{"formula": "AgCoNi6", "sg": "P2/m", "xc": "HSE", "remark": "doubtful: the cell isn't fully relaxed", "density of states within about 0.2 eV of the Fermi energy [states/eV per atom]": 0.357, "spin polarization near EF [%]": -32.87, "maximum local spin moment [Bohr magnetons]": 2.226}
{"formula": "2H-VTe2", "sg": "P63/mmc", "xc": "DFT-LDA", "density of states within about 0.2 eV of the Fermi energy [states/eV per atom]": 0.761, "spin polarization near EF [%]": -19.10, "maximum local spin moment [Bohr magnetons]": 0.611}
{"formula": "BiPZn", "sg": "P3m1", "xc": "r²SCAN", "density of states within about 0.2 eV of the Fermi energy [states/eV per atom]": 0.364, "⟨vF⟩ [10⁵ m/s]": 8.243}
{"formula": "Mn8Sn", "sg": "I4/mmm", "case": "+1% uniaxial strain along [001]", "xc": "OFR2", "density of states within about 0.2 eV of the Fermi energy [states/eV per atom]": 1.110}